{"compound": "As2 Cs1 Cu1 Ga1", "space_group": "P-4m2, no. 115", "method": "PBE", "remark": "doubtful", "density of states within about 0.2 eV of the Fermi energy [states/eV per atom]": 0.213}
{"compound": "Au1 Eu2 Pt1", "space_group": "Fm-3m, no. 225", "method": "PBE", "remark": "doubtful", "density of states within about 0.2 eV of the Fermi energy [states/eV per atom]": 1.339, "spin polarization near the Fermi level [%]": 66.37}
{"compound": "Mo1 Re1 S3 Te1", "space_group": "P3m1, no. 156", "system": "under 0.5 GPa", "method": "PBE+D3(BJ)", "density of states within about 0.2 eV of the Fermi energy [states/eV per atom]": 0.483, "spin polarization near the Fermi level [%]": 6.77, "largest atomic spin magnetic moment [μ_B]": 0.267}
{"compound": "NbW2Mo", "space_group": "Cmm2", "method": "PBE", "density of states within about 0.2 eV of the Fermi energy [states/eV per atom]": 0.419, "average electron speed at the Fermi level [10⁵ m/s]": 7.242}
{"compound": "TaNb3C4", "space_group": "P-6m2", "system": "+2.4% biaxial strain in the (0001) plane, other dimensions held", "method": "optB86b-vdW", "remark": "doubtful", "density of states within about 0.2 eV of the Fermi energy [states/eV per atom]": 0.492}
{"compound": "Si3CGe2", "space_group": "P3m1", "system": "-1% biaxial strain in the (10-10) plane", "method": "PBEsol", "density of states within about 0.2 eV of the Fermi energy [states/eV per atom]": 0.144, "strain-induced change in total energy [meV per atom]": 2.250, "average in-plane stress (tensile positive) [GPa]": -2.070}
{"compound": "As2 N2 Nb3 Ta1", "space_group": "Pmm2, no. 25", "method": "rSCAN", "density of states within about 0.2 eV of the Fermi energy [states/eV per atom]": 0.142}
{"compound": "Al1 As1 Cu1 I1", "system": "two-dimensional crystal, in-plane strain: +2.4%, biaxial", "method": "PBE", "density of states within about 0.2 eV of the Fermi energy [states/eV per atom]": 0.549, "strain-induced change in total energy [meV per atom]": 7.087, "mean in-plane 2D stress (positive = tensile) [N/m]": 1.226}
{"compound": "Co1 Ge4 Pd1", "space_group": "R-3m, no. 166", "system": "under 10 GPa", "method": "PBEsol", "density of states within about 0.2 eV of the Fermi energy [states/eV per atom]": 0.282}
{"compound": "Ga2NP", "space_group": "P-6m2", "method": "LDA", "density of states within about 0.2 eV of the Fermi energy [states/eV per atom]": 0.053}
{"compound": "As2 Mn1 Nb1", "space_group": "P-3m1, no. 164", "method": "PBE", "density of states within about 0.2 eV of the Fermi energy [states/eV per atom]": 0.771, "average electron speed at the Fermi level [10⁵ m/s]": 3.079, "spin polarization near the Fermi level [%]": -25.93, "largest atomic spin magnetic moment [μ_B]": 2.884}
{"compound": "Hf4 N3", "space_group": "I4/mmm, no. 139", "system": "(001)-plane biaxial strain: +1%", "method": "r²SCAN+D3(BJ)", "density of states within about 0.2 eV of the Fermi energy [states/eV per atom]": 0.440, "strain-induced change in total energy [meV per atom]": 3.910, "average in-plane stress (tensile positive) [GPa]": 4.726}
{"compound": "C3 Nb1 Ta2", "space_group": "Immm, no. 71", "method": "RPBE", "density of states within about 0.2 eV of the Fermi energy [states/eV per atom]": 0.312}
{"compound": "Cl2 Sb2 W1 Zr1", "space_group": "P-6m2, no. 187", "method": "rev-vdW-DF2", "density of states within about 0.2 eV of the Fermi energy [states/eV per atom]": 0.479}
{"compound": "beta-In2Se3", "space_group": "R-3m", "system": "-1.5% biaxial strain in the (0001) plane", "method": "PBE+D3(BJ)", "remark": "doubtful", "density of states within about 0.2 eV of the Fermi energy [states/eV per atom]": 0.097}
{"compound": "boron phosphide", "space_group": "P6_3/mmc, no. 194", "method": "r2SCAN", "density of states within about 0.2 eV of the Fermi energy [states/eV per atom]": 0.251, "average electron speed at the Fermi level [10⁵ m/s]": 11.23}